Computed values

Within r2SCAN, HfMoSn2S8 (space group C2/m) (+1.6% biaxial strain in the (001) plane) is found to have a volume of 24 Å³/atom. Ba2Ag2Te2Se (space group C2/m) was studied in HSE06, where its volume equals 35 Å³/atom. C4H20B4Cl2N2O6 (space group P-1) (at 0.5 GPa) was studied in r²SCAN+D4, where its volume equals 9 Å³/atom. PdCo2Pt5Ni2 (space group P2/m) (+1% uniaxial strain along [100]) was studied in EAM (force field), where its volume equals 13 Å³/atom. Ti7Mo6 (space group R-3m) was studied in SevenNet-l3i5 (machine-learned potential), where its volume equals 17 Å³/atom. Within r2SCAN, CsGdO2 (space group P63/mmc) is found to have a volume of 19 Å³/atom. Within HSE06, In6Al3GaP10 (space group Pm) (-1.5% biaxial strain in the (100) plane) is found to have a volume of 23 Å³/atom. Within r2SCAN, Ba5Hf4O13 (space group I4/mmm) is found to have a volume of 15 Å³/atom. Within r2SCAN, CdSiP2 chalcopyrite (-0.75% biaxial strain in the (001) plane) is found to have a volume of 21 Å³/atom. CuInSn2O6 (space group R3) (-1.5% uniaxial strain along [0001]) was studied in PET-OMat-S (machine-learned potential), where its volume equals 13 Å³/atom. Within rev-vdW-DF2, Sn2S3Se (space group P-1) is found to have a volume of 24 Å³/atom. Within rVV10, C2N2O6S2 (space group C2/c) is found to have a volume of 13 Å³/atom.